NbCr4Sn in F-43m was studied in r²SCAN, where its Sn 5p orbital occupancy per atom equals 2.8 and its Sn 5p-band center vs. EF (occupied states) equals -4.27 eV. Within r²SCAN, K2MgV2O7 in P42/mnm is found to have a K 3p orbital occupancy per atom of 6.0, a barycentre of the filled part of the K 3p band referenced to the valence band edge Ev of -10.73 eV, a V 3d orbital occupancy per atom of 3.0, a barycentre of the filled part of the V 3d band referenced to the valence band edge Ev of -2.63 eV, an O 2p orbital occupancy per atom of 4.9 and a barycentre of the filled part of the O 2p band referenced to the valence band edge Ev of -1.57 eV. Y3Mg2Pd3In in Amm2 was studied in r²SCAN, where its Y 4d orbital occupancy per atom equals 2.1, its Y 4d-band center vs. EF (occupied states) equals -2.08 eV, its Pd 4d orbital occupancy per atom equals 9.4, its Pd 4d-band center vs. EF (occupied states) equals -3.40 eV, its In 5s orbital occupancy per atom equals 1.2 and its In 5s-band center vs. EF (occupied states) equals -5.90 eV. Within r²SCAN, HoCoC2 in Amm2 is found to have a Ho 5d orbital occupancy per atom of 2.0, a Ho 5d-band center vs. EF (occupied states) of -3.98 eV, a Co 3d orbital occupancy per atom of 7.8, a Co 3d-band center vs. EF (occupied states) of -1.87 eV, a C 2p orbital occupancy per atom of 3.3 and a C 2p-band center vs. EF (occupied states) of -5.21 eV. Within r²SCAN, YZrPb in P4/nmm is found to have a Pb 6p orbital occupancy per atom of 3.2 and a Pb 6p-band center vs. EF (occupied states) of -2.27 eV. Within r2SCAN+rVV10, Rb2PbCeSe4 in P2/m is found to have a Rb 4p orbital occupancy per atom of 6.0, a barycentre of the filled part of the Rb 4p band referenced to the valence band edge Ev of -10.78 eV, a Pb 6s orbital occupancy per atom of 1.9, a barycentre of the filled part of the Pb 6s band referenced to the valence band edge Ev of -6.67 eV, a Pb 6p orbital occupancy per atom of 1.6 and a Ce 5d orbital occupancy per atom of 2.1. Rb2KTlF6 in C2/m was studied in r²SCAN, where its Tl 6p orbital occupancy per atom equals 0.5, its barycentre of the filled part of the Tl 6p band referenced to the valence band edge Ev equals -1.98 eV, its F 2p orbital occupancy per atom equals 5.7 and its barycentre of the filled part of the F 2p band referenced to the valence band edge Ev equals -1.00 eV. C13H15Cl4NO4 in P21 was studied in r2SCAN+rVV10, where its C 2p orbital occupancy per atom equals 2.6, its barycentre of the filled part of the C 2p band referenced to the valence band edge Ev equals -4.80 eV, its H 1s orbital occupancy per atom equals 0.7, its barycentre of the filled part of the H 1s band referenced to the valence band edge Ev equals -5.23 eV, its O 2p orbital occupancy per atom equals 4.5 and its barycentre of the filled part of the O 2p band referenced to the valence band edge Ev equals -3.14 eV. Within r²SCAN, Sc3Ni8Sn in P3m1 is found to have a Sn 5p orbital occupancy per atom of 3.1 and a Sn 5p-band center vs. EF (occupied states) of -4.15 eV. Within r²SCAN, Tl2YbP4O12 in I-4 is found to have a Tl 6s orbital occupancy per atom of 1.8, a barycentre of the filled part of the Tl 6s band referenced to the valence band edge Ev of -6.80 eV, a Tl 6p orbital occupancy per atom of 0.5, a barycentre of the filled part of the Tl 6p band referenced to the valence band edge Ev of -7.86 eV, an Yb 5d orbital occupancy per atom of 0.8 and a barycentre of the filled part of the Yb 5d band referenced to the valence band edge Ev of -8.60 eV. Within r²SCAN, Ca3Ag2In7 in R-3m is found to have an Ag 4d orbital occupancy per atom of 9.8, an Ag 4d-band center vs. EF (occupied states) of -5.30 eV, an In 5s orbital occupancy per atom of 1.2, an In 5s-band center vs. EF (occupied states) of -5.67 eV, an In 5p orbital occupancy per atom of 2.5 and an In 5p-band center vs. EF (occupied states) of -2.94 eV. Within r²SCAN, Yb4(AsO2)2(AsO3)(AsO4) in P1 is found to have an As 4p orbital occupancy per atom of 1.8, an As 4p-band center vs. EF (occupied states) of -5.19 eV, an O 2p orbital occupancy per atom of 4.9 and an O 2p-band center vs. EF (occupied states) of -4.96 eV.